Simulation summary

Calculations on an F atom (bonded to Ti; one of 2 alike) of intact adsorbed TiF4 on Ru(0001) surface with a 1/4 ML p(2×2) oxygen adlayer in hcp hollow sites (areal coverage of 0.99 per square nanometer) with r2SCAN on r2SCAN+rVV10 geometries (remark: a bond of the surface opens) yield a ground-state q$_{Bader}$(F) of -0.64 e, a final-state partial charge on F from Bader analysis, including the charge of the core hole of 0.01 e, an adsorbate Bader electron gain in the core-hole state (overstates charge transfer) of 0.50 and an initial-state F 1s CLS range over like atoms (max − min) of 0.31 eV.